Within r2SCAN+rVV10, Ar in an interstitial position (Ar_i) in monoclinic As2Se3 is found to have a Q_Bader(Ar), q = 0 of -0.06 e and a Q_Bader(Ar), q = -2 of -0.06 e.
Within DFT (r2SCAN), Ar in an interstitial position (Ar_i) in HfZrO4 in P-1, #2 (an ordered alloy) (remark: this charge state isn't settled) is found to have a Q_Bader(Ar), q = -1 of -0.11 e.
Ar in an interstitial position (Ar_i) in bromellite (BeO) was studied in DFT (r2SCAN) (remark: the guest may have taken a host atom's site; may be far off, from a poor partition), where its Q_Bader(Ar), q = +2 equals -0.08 e.